First-principles data

Within r²SCAN, substitutional zinc on the silicon site in MoSi2 (#139) is found to have a net Bader charge of zinc of 0.11 e, a local magnetic moment on Zn of 0.0 Bohr magnetons, a defect relaxation volume of 1.9 Å³, a shortest Zn-Si interatomic distance of 2.55 Å and a shortest Zn-Mo interatomic distance of 2.66 Å.

The etch step (*Si)SiF3 + H2O2(g) → *Si(OH) + SiF3(OH)(g) (H2O2 breaking the last Si-Si back bond; once the site has reacted with 2 HF) on Si(111) capped by a monolayer of H, one on each topmost Si (A = 1.15 nm² per surface cell) was studied in transition-state theory on HSE06-D3(BJ)//r2SCAN+rVV10 (remark: r2SCAN+rVV10 missed its lab check on barriers; a lower path may exist), where its log10 of the reaction rate per free site (s⁻¹) from the gas at 1 Torr and 25 °C equals -13.4, its log10 of the reaction rate per free site (s⁻¹) from the gas at 1 Torr and 250 °C equals -6.8, its log10 of the reaction rate per free site (s⁻¹) from the gas at 1 Torr and 600 °C equals -3.1, its log10 of the rate coefficient in s⁻¹ for crossing the activation barrier from the adsorbed state, 25 °C equals -6.5 and its log10 of the rate coefficient in s⁻¹ for crossing the activation barrier from the adsorbed state, 250 °C equals 1.3.